the reaction Ni(CH2CHCH2)Cp(g) + 3 H2(g) → Ni(s) + 4 C2H4(g) was studied in RPBE//rev-vdW-DF2 (remark: this method missed its lab check, putting depositions too far uphill), where its electronic reaction energy equals -0.93 eV, its reaction free energy with each gas at 1 bar (200 °C) equals -1.04 eV, its reaction free energy with each gas at 1 bar (300 °C) equals -1.14 eV and its reaction free energy with each gas at 1 bar (400 °C) equals -1.23 eV.

the reaction Pt(acac)2(g) + 6 O2(g) → Pt(s) + 6 CO2(g) + 4 CO(g) + 7 H2(g) (acac: acetylacetonate) was studied in optB88-vdW//rev-vdW-DF2 (remark: this method missed its lab check, putting depositions too far uphill), where its electronic reaction energy equals -18.77 eV, its reaction free energy with each gas at 1 bar (200 °C) equals -26.53 eV, its reaction free energy with each gas at 1 bar (300 °C) equals -27.84 eV and its reaction free energy with each gas at 1 bar (400 °C) equals -29.16 eV.

the reaction 3 HfI4(g) + 4 NH3(g) → Hf3N4(s) + 12 HI(g) was studied in optB88-vdW//rev-vdW-DF2 (remark: this method missed its lab check, putting depositions too far uphill), where its electronic reaction energy equals 6.53 eV, its reaction free energy with each gas at 1 bar (200 °C) equals 2.47 eV, its reaction free energy with each gas at 1 bar (300 °C) equals 1.94 eV and its reaction free energy with each gas at 1 bar (400 °C) equals 1.40 eV.

the reaction Ti(CH3)2Cp2(g) + Si2H6(g) → TiSi2(s) + 4 CH3CCH(g) + 3 H2(g) was studied in optB88-vdW//rev-vdW-DF2 (remark: this method missed its lab check, putting depositions too far uphill), where its electronic reaction energy equals 5.98 eV, its reaction free energy with each gas at 1 bar (200 °C) equals 2.03 eV, its reaction free energy with each gas at 1 bar (300 °C) equals 1.29 eV and its reaction free energy with each gas at 1 bar (400 °C) equals 0.54 eV.

Within optB88-vdW//rev-vdW-DF2, the reaction [Al(N(CH3)2)3]2(g) + 1/2 [RhCl(CO)2]2(g) → RhAl(s) + Al(N(CH3)2)2Cl(g) + 4 CH3NCH2(g) + 2 CO(g) + 2 H2(g) (remark: this method missed its lab check, putting depositions too far uphill) is found to have an electronic reaction energy of 6.37 eV, a reaction free energy with each gas at 1 bar (200 °C) of -0.09 eV, a reaction free energy with each gas at 1 bar (300 °C) of -1.26 eV and a reaction free energy with each gas at 1 bar (400 °C) of -2.41 eV.

the process that consumes Mo(C$_6$H$_6$)$_2$(g) and 2 SiH$_2$I$_2$(g) to deposit MoSi$_2$(s) and evolve C$_6$H$_6$(g), 3 C$_2$H$_2$(g) and 4 HI(g) was studied in RPBE//rev-vdW-DF2 (remark: this method missed its lab check, putting depositions too far uphill), where its electronic reaction energy equals 5.83 eV, its reaction free energy with each gas at 1 bar (200 °C) equals 1.86 eV, its reaction free energy with each gas at 1 bar (300 °C) equals 1.12 eV and its reaction free energy with each gas at 1 bar (400 °C) equals 0.38 eV.

Within RPBE//rev-vdW-DF2, the reaction Sc(MeCp)3(g) + SiHCl3(g) → ScSi(s) + 3 cyclo[C(CH2)CHCHCHCH](g) + 1/2 H2(g) + 3 HCl(g) (remark: this method missed its lab check, putting depositions too far uphill) is found to have an electronic reaction energy of 6.61 eV, a reaction free energy with each gas at 1 bar (200 °C) of 3.00 eV, a reaction free energy with each gas at 1 bar (300 °C) of 2.36 eV and a reaction free energy with each gas at 1 bar (400 °C) of 1.71 eV.

Within RPBE//rev-vdW-DF2, the reaction MoCp2Cl2(g) + CH3OH(g) → Mo(s) + 2 CpH(g) + CO(g) + 2 HCl(g) (remark: this method missed its lab check, putting depositions too far uphill) is found to have an electronic reaction energy of 1.87 eV, a reaction free energy with each gas at 1 bar (200 °C) of -0.73 eV, a reaction free energy with each gas at 1 bar (300 °C) of -1.19 eV and a reaction free energy with each gas at 1 bar (400 °C) of -1.65 eV.